{"formula": "iron", "sg": "Fm-3m, No. 225", "case": "neutral vacancy (VFe), periodic cell with 27 atoms", "xc": "DFT-PBEsol", "remark": "doubtful", "density of states within about 0.4 eV of the Fermi energy [states/eV per atom]": 1.506, "spin polarisation in the vicinity of the Fermi level [%]": 1.14, "total spin magnetic moment of the cell [μB]": 3.402, "maximum local spin moment [μB]": 1.128}
{"formula": "Al12Mo2NbTa", "sg": "Pmmm, No. 47", "xc": "DFT-r2SCAN", "density of states within about 0.4 eV of the Fermi energy [states/eV per atom]": 0.373}
{"formula": "CoNiSi4", "sg": "P4/nmm, No. 129", "case": "In substitutional on Si (InSi) (next to 4 Co), 1-in-32 replacement", "xc": "DFT (LDA)", "density of states within about 0.4 eV of the Fermi energy [states/eV per atom]": 0.210}
{"formula": "Hf2IrSi8Ti5", "sg": "Pm, No. 6", "case": "neutral Ti vacancy defect (VTi) (site 4 of 5), periodic cell with 32 atoms", "xc": "DFT-PBE", "density of states within about 0.4 eV of the Fermi energy [states/eV per atom]": 0.445}
{"formula": "B20 nickel monosilicide", "case": "Bi substitutional on Si (BiSi), Bi doping level: 6.25%", "xc": "LAK", "density of states within about 0.4 eV of the Fermi energy [states/eV per atom]": 0.323}
{"formula": "C3Hf3N3Nb2Zr", "sg": "Pm, No. 6", "xc": "DFT-PBE", "density of states within about 0.4 eV of the Fermi energy [states/eV per atom]": 0.253, "enthalpy of mixing ΔH_mix from the Pm end members Hf4Nb2C3N3 and Zr4Nb2C3N3 [meV per atom]": 0.761}
{"formula": "Se6Sn2Ta", "sg": "P-3m1, No. 164", "case": "Bi substitutional on Sn (BiSn), 1-in-8 replacement", "xc": "PBE+D3(BJ)", "density of states within about 0.4 eV of the Fermi energy [states/eV per atom]": 0.322}
{"formula": "CsCl-type TaW", "case": "neutral W vacancy defect (VW), periodic cell with 32 atoms", "xc": "DFT-PBE", "density of states within about 0.4 eV of the Fermi energy [states/eV per atom]": 0.785}
{"formula": "Mo2Nb2Se5Te3", "sg": "Pm, No. 6", "xc": "r²SCAN+rVV10", "density of states within about 0.4 eV of the Fermi energy [states/eV per atom]": 0.408}
{"formula": "A15 trimolybdenum silicide", "sg": "Pm-3n, No. 223", "xc": "DFT-PBEsol", "density of states within about 0.4 eV of the Fermi energy [states/eV per atom]": 0.498}
{"formula": "Fe3NiPdPt", "sg": "Amm2, No. 38", "xc": "DFT-r2SCAN", "density of states within about 0.4 eV of the Fermi energy [states/eV per atom]": 0.563, "spin polarisation in the vicinity of the Fermi level [%]": -52.91, "maximum local spin moment [μB]": 3.136}
{"formula": "MoSi8TaW2", "sg": "P2/m, No. 10", "xc": "DFT-PBEsol", "density of states within about 0.4 eV of the Fermi energy [states/eV per atom]": 0.236}